First-principles data

When La4Sc2O (I4/mmm) is calculated with PBEsol, the near-Fermi-level density of states (DOS, window half-width ≈ 0.2 eV) is 1.317 states/eV per atom. We ran PBEsol on Zr3Pd4In2 (P-3m1) (at 3 GPa) and found that its near-Fermi-level density of states (DOS, window half-width ≈ 0.2 eV) is 0.533 states/eV per atom. We ran WC on Ba2PVN4 (P4mm) and found that its near-Fermi-level density of states (DOS, window half-width ≈ 0.2 eV) is 0.252 states/eV per atom, its spin polarisation near the Fermi level is 8.54 % and its largest atomic spin magnetic moment is 0.551 μB. We ran rMS-RPBEl on Co3Zn2Sn (P-3m1) and found that its near-Fermi-level density of states (DOS, window half-width ≈ 0.2 eV) is 0.394 states/eV per atom.